First-principles data

compound & symmetry & system & theory & remark & net spin moment [μ_B/atom] & experiment \\
\hline
Rh1 V1 & P4/mmm & keeping the VPt lattice & r2SCAN meta-GGA & - & 0.03 & - \\
Co2 Li1 Sn1 & Fm$\bar{3}$m & keeping the Co$_{2}$FeSn lattice & r2SCAN+rVV10 & - & 0.00 & - \\
Mn2CoAl & F-43m & +3% biaxial strain in the (110) plane & HSE06 hybrid DFT & doubtful: the run may have ended in a false, metastable or unconverged electronic or spin state & 2.05 & unstrained Mn2CoAl (inverse Heusler, F-43m): saturation moment per atom = 0.487 μB (arc-melted) \\
Cs2 F5 Ni1 & P4/mmm & - & HISS & - & 0.00 & - \\
Co1 Mn1 Rh1 Ti3 & I4/mmm & - & HSE06 hybrid DFT & - & 0.17 & - \\
F6 Fe1 Pb1 & Fm$\bar{3}$m & - & MS-PBEl & - & 0.52 & - \\
Ba2 O6 Ru1 Sc1 & Fm$\bar{3}$m & - & r2SCAN meta-GGA & not the ground state & 0.30 & - \\
Fe2 Rh1 Ta1 & I4/mmm & keeping the CrFe$_{2}$Rh lattice & vdW-DF-cx+SOC & - & 0.30 & - \\